Computed values

BEEF-vdW on rev-vdW-DF2 geometries run on bare tetragonal SrTiO3(001), SrO-ended, ordered monolayer of the thiol C18H38S (R-SH → RS* + H*, R = octadecyl, H* on a surface anion) (remark: this kind of calculation missed its lab check; at one density or more, protons moved, so the layer isn't quite the equation's product) finished: optimal packing density in terms of energy per molecule, comparing 3.3 and 4.95 = 3.30 molecules/nm²
r2SCAN+rVV10 on rev-vdW-DF2 geometries run on clean Ni(111) single-crystal surface, ordered monolayer of the carboxylic acid C13H26O2 (R-COOH → RCOO* + ½ H2, R = dodecyl) (remark: this kind of calculation missed its lab check) finished: optimal packing density among 3.85, 4.81 and 5.5 (lowest energy per molecule) = 3.85 molecules/nm²
BEEF-vdW on rev-vdW-DF2 geometries run on clean Mo(110) single-crystal surface, ordered monolayer of the phosphonic acid C11H26NO3P (R-PO(OH)2 → RPO3H* + ½ H2, R = 11-aminoundecyl) (remark: this kind of calculation missed its lab check) finished: optimal packing density among 3.58, 4.09 and 4.77 (lowest energy per molecule) = 4.77 molecules/nm²
r2SCAN+rVV10 on rev-vdW-DF2 geometries run on clean Au(111) single-crystal surface, ordered monolayer of the carboxylic acid C3H6O2 (R-COOH → RCOO* + ½ H2, R = ethyl) (remark: this kind of calculation missed its lab check; without the herringbone reconstruction) finished: optimal packing density among 3.92, 4.58 and 5.49 (lowest energy per molecule) = 5.49 molecules/nm²
rev-vdW-DF2 run on clean TiC(100), ordered monolayer of the phosphonic acid C12H27O3P (R-PO(OH)2 → RPO3H* + ½ H2, R = dodecyl) (remark: this kind of calculation missed its lab check) finished: optimal packing density among 3.06, 3.57 and 4.29 (lowest energy per molecule) = 3.57 molecules/nm²
r2SCAN+rVV10 on rev-vdW-DF2 geometries run on clean MgO(100), ordered monolayer of the amine C12H27N (R-NH2 → RNH2*, R = dodecyl) (remark: this kind of calculation missed its lab check) finished: optimal packing density among 3.25, 3.79 and 4.55 (lowest energy per molecule) = 4.55 molecules/nm²
r2SCAN+rVV10 on rev-vdW-DF2 geometries run on bare rutile TiO2(110), ordered monolayer of the alcohol C18H38O (R-OH → RO* + H*, R = octadecyl, H* on a surface anion) (remark: this kind of calculation missed its lab check; sensitive to the slab's thickness; at one density or more, not every molecule is bonded to the surface; at one density or more, protons moved, so the layer isn't quite the equation's product) finished: optimal packing density among 2.61, 3.49 and 5.23 (lowest energy per molecule) = 3.49 molecules/nm²
BEEF-vdW on rev-vdW-DF2 geometries run on bare AlN(10-10), ordered monolayer of the phosphonic acid C18H39O3P (R-PO(OH)2 → RPO3H* + H*, R = octadecyl, H* on a surface anion) (remark: this kind of calculation missed its lab check; at one density or more, protons moved, so the layer isn't quite the equation's product; at one density or more, the molecules pull a cation off the surface, and may etch it) finished: optimal packing density among 2.59, 3.24 and 4.32 (lowest energy per molecule) = 2.59 molecules/nm²
BEEF-vdW on rev-vdW-DF2 geometries run on clean Cu(100) single-crystal surface, ordered monolayer of the alcohol C18H38O (R-OH → RO* + ½ H2, R = octadecyl) (remark: this kind of calculation missed its lab check) finished: optimal packing density among 3.94, 4.51 and 5.26 (lowest energy per molecule) = 4.51 molecules/nm²
rev-vdW-DF2 run on bare NiAl(110), ordered monolayer of the phosphonic acid C11H26NO3P (R-PO(OH)2 → RPO3H* + ½ H2, R = 11-aminoundecyl) (remark: this kind of calculation missed its lab check) finished: optimal packing density in terms of energy per molecule, comparing 3.46 and 4.33 = 4.33 molecules/nm²
rev-vdW-DF2 run on H-terminated diamond(111), with one H on each top C atom, ordered monolayer of the alkene C10H20 (C-H* + R-CH=CH2 → C-CH2CH2R*, R = octyl) (remark: this kind of calculation missed its lab check) finished: optimal packing density among 3.65, 4.56 and 5.21 (lowest energy per molecule) = 4.56 molecules/nm²
optB88-vdW on rev-vdW-DF2 geometries run on clean W(110) single-crystal surface, ordered monolayer of the carboxylic acid C11H5F17O2 (R-COOH → RCOO* + ½ H2, R = 1H,1H,2H,2H-perfluorodecyl) (remark: this kind of calculation missed its lab check; at one density or more, a carboxylate has bent over, and binds through its carbon too) finished: optimal packing density among 2.36, 2.83 and 3.54 (lowest energy per molecule) = 3.54 molecules/nm²
BEEF-vdW on rev-vdW-DF2 geometries run on bare β-Mo2N(001), ordered monolayer of the carboxylic acid C9H18O2 (R-COOH → RCOO* + ½ H2, R = octyl) (remark: this kind of calculation missed its lab check; r2SCAN+rVV10's magnetism here may be an artefact) finished: optimal packing density in terms of energy per molecule, comparing 3.69 and 5.54 = 3.69 molecules/nm²
r2SCAN+rVV10 on rev-vdW-DF2 geometries run on bare RuAl(110), ordered monolayer of the thiol C4H10S (R-SH → RS* + ½ H2, R = butyl) (remark: this kind of calculation missed its lab check; r2SCAN+rVV10's magnetism here may be an artefact) finished: optimal packing density among 3.19, 3.99 and 5.32 (lowest energy per molecule) = 3.99 molecules/nm²
rev-vdW-DF2 run on bare WC(0001), ending in W, ordered monolayer of the carboxylic acid C11H5F17O2 (R-COOH → RCOO* + ½ H2, R = 1H,1H,2H,2H-perfluorodecyl) (remark: this kind of calculation missed its lab check; at one density or more, a carboxylate has bent over, and binds through its carbon too) finished: optimal packing density among 2.28, 2.73 and 3.42 (lowest energy per molecule) = 3.42 molecules/nm²
r2SCAN+rVV10 on rev-vdW-DF2 geometries run on clean GaN(10-10), ordered monolayer of the carboxylic acid C5H10O2 (R-COOH → RCOO* + H*, R = butyl, H* on a surface anion) (remark: this kind of calculation missed its lab check) finished: optimal packing density among 2.43, 3.04 and 4.06 (lowest energy per molecule) = 2.43 molecules/nm²